First-principles data

## α-Al2O3 (R-3c, #167), C_O–La_Al, charge -1, spin 1/2, about C1 symmetry, nucleus: Al with 5 O at 1.88 to 2.06 Å and 1 C at 1.89 Å, 1.89 Å from the atom with the most spin
PBEsol on HSE06 geometries results
remark: the isotropic part lacks core polarization
isotropic hyperfine parameter a for ²⁷Al: -33.6 MHz
²⁷Al anisotropic hyperfine constant b (A∥ = a + 2b): 1.92 MHz

## AlN, Mn_Al, charge +2, spin 1, about C3v symmetry, nucleus: Al with 4 N at 1.86 to 1.98 Å, 3.15 Å from the atom with the most spin, mean of 6 alike
PBEsol on HSE06 geometries results
remark: the isotropic part lacks core polarization
isotropic hyperfine parameter a for ²⁷Al: 7.29 MHz
²⁷Al anisotropic hyperfine constant b (A∥ = a + 2b): 1.10 MHz

## sinoite (Si2N2O), Al_Si–Al_Si, charge -1, spin 1/2, about C1 symmetry, nucleus: Al with 1 O at 1.70 Å and 3 N at 1.81 to 1.88 Å, part of the defect, 1.88 Å from the atom with the most spin
r2SCAN on HSE06 geometries results
remark: the isotropic part lacks core polarization
isotropic hyperfine parameter a for ²⁷Al: -24.1 MHz
²⁷Al anisotropic hyperfine constant b (A∥ = a + 2b): 0.60 MHz

## quartz (SiO2) (P3221, #154), Al_Si–Hf_Si, charge 0, spin 1/2, about C1 symmetry, nucleus: Al with 4 O at 1.68 to 1.79 Å, part of the defect, 1.79 Å from the atom with the most spin
r2SCAN on HSE06 geometries results
remark: HSE06, which gave the structure, may spread the hole too far; the isotropic part lacks core polarization
isotropic hyperfine parameter a for ²⁷Al: -27.7 MHz
²⁷Al anisotropic hyperfine constant b (A∥ = a + 2b): 0.50 MHz

## hexagonal La2O3 (P-3m1, #164), Al_La–Ge_La, charge 0, spin 1/2, about C1 symmetry, nucleus: Al with 4 O at 1.77 to 1.86 Å, part of the defect, 3.21 Å from the atom with the most spin
r2SCAN on HSE06 geometries results
remark: this charge is never the stable one; the isotropic part lacks core polarization
isotropic hyperfine parameter a for ²⁷Al: 8.62 MHz
²⁷Al anisotropic hyperfine constant b (A∥ = a + 2b): 1.51 MHz

## ZrSiO4 (I41/amd, #141), Al_Si–P_Si, charge +1, spin 1/2, about Cs symmetry, nucleus: Al with 4 O at 1.71 to 1.81 Å, part of the defect, 1.81 Å from the atom with the most spin
DD-PBE0 on HSE06 geometries results
remark: the isotropic part lacks core polarization
isotropic hyperfine parameter a for ²⁷Al: -21.9 MHz
²⁷Al anisotropic hyperfine constant b (A∥ = a + 2b): 1.45 MHz

## monoclinic HfO2 (P21/c, #14), Al_Hf–Al_Hf, charge -1, spin 1/2, about C1 symmetry, nucleus: Al with 6 O at 1.87 to 2.03 Å, part of the defect, 1.92 Å from the atom with the most spin
PBEsol on HSE06 geometries results
remark: this charge is never the stable one; the isotropic part lacks core polarization
isotropic hyperfine parameter a for ²⁷Al: -18.5 MHz
²⁷Al anisotropic hyperfine constant b (A∥ = a + 2b): 0.79 MHz

## h-BN, Al_B–v_N, at the measured lattice, charge 0, spin 1/2, about C2 symmetry, nucleus: Al with 2 N at 1.79 Å, part of the defect, 2.19 Å from the atom with the most spin
DD-PBE0 on HSE06 geometries results
remark: the isotropic part lacks core polarization
isotropic hyperfine parameter a for ²⁷Al: -109 MHz
²⁷Al anisotropic hyperfine constant b (A∥ = a + 2b): 18.5 MHz

## diamond-cubic Ge (Fd-3m), Al on Ge's site next to N on Ge's site, at the measured lattice, charge -1, spin 1/2, about Cs symmetry, nucleus: Al with 1 N at 1.90 Å and 3 Ge at 2.49 to 2.54 Å, part of the defect, 3.61 Å from the atom with the most spin
DD-PBE0 on HSE06 geometries results
remark: this charge is never the stable one; the isotropic part lacks core polarization
isotropic hyperfine parameter a for ²⁷Al: -3.48 MHz
²⁷Al anisotropic hyperfine constant b (A∥ = a + 2b): 0.79 MHz